We ran r2SCAN on HSE06 geometries on Zr on the Al site (ZrAl) in α-aluminum(III) oxide (R-3c) (charge -1, spin 1, about C3 symmetry, nucleus: O with 3 Al at 1.78 to 1.91 Å and 1 Zr at 2.12 Å, 2.12 Å from the atom with the most spin, mean of 3 alike) (remark: in a test radical the isotropic part was over 25% off the all-electron value) and found that its isotropic hyperfine parameter a for ¹⁷O is -2.44 MHz and its ¹⁷O anisotropic HFCC A_aniso (A∥ = A_iso + 2A_aniso) is 2.03 MHz.